r2SCAN gives CdInMgY in Pmmm a total magnetic moment per atom of 0.00 μB/atom.

r²SCAN+rVV10 gives α-I2Zr in P21/m a formation energy per atom of -1.05 eV/atom. In experiments on I2Zr (phase not stated), the formation enthalpy is -259 kJ/mol (298 K).

r²SCAN, of the electrons alone gives Cl2ILa in P21/m a birefringence of 0.133 and a refractive index n of 2.074.

r²SCAN+rVV10 predicts that CuGeLaTe3 in Cmcm has a ρ of 6.76 g/cm3, an E_hull (compound itself excluded from the hull) of 85 meV atom⁻¹ and a cohesive energy (E_coh) of 4.10 eV/atom.

PBEsol gives Hg4Ti in Im-3m a total magnetic moment per atom of 0.40 μB/atom.

r²SCAN, from the optical spectrum gives MgAlSi in Pnma a ħω_p (Drude) of 5.72 eV.

r²SCAN+rVV10 predicts that ZnAl2Se4 in Fd-3m has a m_e* of 0.43 m0.

r2SCAN gives Li4TlTe3 in P4/mmm a computed band gap E_g of 0.48 eV.

PBEsol, Reuss's bound at 300 K predicts that Ir2P2Sc in P-3m1 has a B_R (300 K, PBEsol) of 163 GPa.

HSE06 predicts that Pr2CoScO6 in P21/c (remark: 4f levels left out) has a computed minimum direct energy gap of 4.41 eV.

PBEsol gives Nb3Te4 in Pm-3m a formation energy per atom of 0.11 eV/atom.

r2SCAN gives SSeSn in P21/m a total magnetic moment per atom of 0.00 μB/atom.

r2SCAN gives ClOTh in P4/nmm an average volume per atom of 18.4 Å³/atom.

r²SCAN+rVV10 gives MgIn2Se4 in R-3m a formation energy per atom of -0.92 eV/atom.

r2SCAN predicts that Br9Cs3Ge2Mg in R3m has a ρ of 4.03 g/cm3, an E_hull (compound itself excluded from the hull) of 29 meV atom⁻¹ and a cohesive energy (E_coh) of 3.00 eV/atom.

r²SCAN+rVV10 predicts that CdI2 in Pnma has an incompressibility of 23 GPa. As measured, CdI2 (phase not stated) has a bulk modulus of 17.4 GPa.